trigonal ordered Ba0.5Sr0.5O (P-3m1) by DFT-PBEsol => average volume per atom 18.2 Å^3/atom
cubic Mn2CoZn (F-43m) by PBEsol+DMFT (remark: not the ground state) => largest long-lived d-shell local moment in the paramagnetic state 3.305 μB, maximum short-time (τ = 0) d-shell moment 3.512 μB
monoclinic C10H24P2O4 (C2/m) by HSE06+D3(BJ) => me* 1.78 mₑ
Ag4AlSnSb2 (P-4m2) by PET-MAD-S 1.6 (machine-learned potential) (remark: without LO-TO splitting) => highest-frequency Γ mode without LO–TO splitting 228 cm⁻¹
MnP-type PdGe (Pnma) by mBEEF => formation enthalpy -0.58 eV/atom
tetragonal FeTi2BiO6 (I4mm) by WC => net magnetization 0.42 Bohr magnetons per atom
Sc2Sb4O8BrCl (I4/mmm) by rSCAN => formation enthalpy -2.18 eV/atom
hexagonal CrP2 (P-6m2) by vdW-DF => second-order elastic constant C44 82.02 GPa, Voigt-Reuss-Hill Poisson ratio ν_VRH 0.259, longitudinal sound velocity vl (polycrystalline) 7.109 km s⁻¹, transverse elastic wave velocity in the polycrystal 4.053 km s⁻¹, ΘD (elastic) 540.0 K
rhombohedral Na2Hg2CaBi2 (R-3m), +1% (0001) biaxial strain by DFT-r2SCAN => perpendicular strain ε⊥ along the (0001) normal -0.694 %
CdSnSSe (Pmm2) by rVV10 => formation enthalpy -0.43 eV/atom
trigonal BaBiPO6 (P312) by mBJ (remark: doubtful) => reciprocal of the direction-averaged inverse hole effective mass 5.559 mₑ
rhombohedral Si7Ge2Sn5 (R3m) by DFT-r2SCAN => lattice parameter a 4.160 angstrom, c-axis length 71.35 angstrom, crystal density 4.358 g cm⁻³, avg. NN distance rNN 2.477 angstrom, minimum distance from Si to its nearest neighbors 2.344 angstrom, longest Si–neighbour distance in the first coordination sphere 2.597 angstrom
trigonal ordered Hg0.25Zn0.75S (P3m1), -1% (0001) biaxial strain by evGW0@r²SCAN => computed minimum direct band gap 2.006 eV
tetragonal AgAuZnSiTe4 (I-4) by DFT-HSE06 => lattice parameter a 6.115 angstrom, c-axis length 12.73 angstrom, crystal density 6.337 g cm⁻³, avg. NN distance rNN 2.616 angstrom
trigonal W2HfS5Te (P3m1) by DFT (LDA) (remark: doubtful: it includes the strain energy of another functional's geometry) => formation enthalpy -0.95 eV/atom
tetragonal Sc2Rh4Cu2B (I4/mmm) by r²SCAN+SOC => average volume per atom 13.6 Å^3/atom
rhombohedral Zr2CuGa3 (R-3m) by DFT-r2SCAN => computed electronic band gap 0.00 eV
rhombohedral MgHg2Cd2Te5 (R3m) by DFT-r2SCAN => formation enthalpy -0.51 eV/atom
rhombohedral ordered In0.5Al0.5Sb (R3m), +1% (0001) biaxial strain by PET-OMAD-S (machine-learned potential) => average volume per atom 32.2 Å^3/atom
Zn3Cd5Se4Te4 (Cm) by TPSS => reciprocal of the direction-averaged inverse hole effective mass 0.192 mₑ
triclinic C2H4FNS (P-1) by DFT (LDA) (remark: doubtful: it includes the strain energy of another functional's geometry) => formation enthalpy -0.47 eV/atom
trigonal CoNiV2Sb4 (P-3m1) by DFT-PBEsol => DOS within ~0.2 eV of EF 0.763 states/eV per atom
hexagonal WC (P-6m2), -1.2% uniaxial strain along [1-100] by DFT-HSE06 => DOS within ~0.2 eV of EF 0.086 states/eV per atom, strain energy 3.412 meV atom⁻¹, σ (uniaxial, tension positive) -8.860 GPa
monoclinic Ag2HgZrS2Te2 (C2) by TPSS (remark: doubtful: it includes the strain energy of another functional's geometry) => formation enthalpy -0.36 eV/atom
monoclinic ordered RuSi0.5Ge0.5 (P21) by DFT-r2SCAN => average volume per atom 13.7 Å^3/atom
rhombohedral In3GaAl3P7 (R3m), -2% (0001) biaxial strain by MACE-MPA-0 (machine-learned potential) => average volume per atom 22.5 Å^3/atom
rhombohedral Cr4TiC5 (R-3m) by DFT-PBEsol => formation enthalpy -0.13 eV/atom
tetragonal In3GaAs3Bi (P4/mmm) by PET-OMAD-S (machine-learned potential) => Hill-averaged shear modulus GH 21.05 GPa, Young's modulus (Voigt–Reuss–Hill average) 56.58 GPa, second-order elastic constant C11 88.49 GPa, second-order elastic constant C12 71.37 GPa, second-order elastic constant C13 21.24 GPa, second-order elastic constant C33 138.9 GPa
rhombohedral K2FeRuO6 (R3m), uniaxial strain ε = -0.5% along [0001] by DFT-HSE06 => net magnetization 0.20 Bohr magnetons per atom
orthorhombic InB3N3P (Amm2), at 2 GPa by DFT-HSE06 => computed electronic band gap 0.00 eV
orthorhombic ordered MgSe0.125Te0.875 (Pmm2), uniaxial strain ε = +3% along [010] by DFT-r2SCAN => reciprocal of the direction-averaged inverse hole effective mass 0.492 mₑ, strain energy 3.407 meV atom⁻¹, σ (uniaxial, tension positive) 1.098 GPa
VCd3 (Pm-3m) by MS0 (remark: doubtful: the cell isn't fully relaxed) => average volume per atom 19.2 Å^3/atom